Calculated properties

Formula	Symmetry	Case	Functional	Remark	Result
octafluorocyclobutane adsorbed on bare Ge(100), with buckled dimers (p(2×2))	-	molecular adsorption, coverage 0.78 nm⁻²	r2SCAN+rVV10	-	d_min(F_ads···Ge_surf), nonbonded 3.28 Å; largest C-F bond length change, adsorbed minus free molecule 0.013 Å
InGaZnO4 (amorphous, quench rate = 3 K/ps)	-	Zn atom (bonded to 4 O at 1.97 to 2.03 Å), quenched sample no. 5, free of defects	LAK on r2SCAN geometries	such values missed their lab check; a learned potential made the glass	⁶⁷Zn NMR quadrupolar coupling parameter C_Q 28.5 MHz
2H-aluminum nitride	-	substitutional manganese on the aluminum site, neutral defect with 4 unpaired electrons, concentration 1 × 10²⁰ cm⁻³, directionally averaged	PBEsol (partly with r2SCAN force constants) + T-matrix and Boltzmann transport	the same calculation in r2SCAN missed its lab check; leaves out scattering by the defect's spin or reorientation; sensitive to a small gap between the defect's levels	κ_lat(200 K) 175 W m⁻¹ K⁻¹; κ_lat(400 K) 99.8 W m⁻¹ K⁻¹; κ_lat(600 K) 71.8 W m⁻¹ K⁻¹
cubic boron nitride	F-43m, no. 216	hydrogen at an interstitial site neighboring a boron vacancy, charge -2, atom: N with 3 B at 1.47 to 1.48 Å, 1.7 Å from the defect	PBEsol ΔSCF on r2SCAN geometries	such values missed their lab check	E_B(N 1s) − E_B(N 1s, perfect crystal) -3.42 eV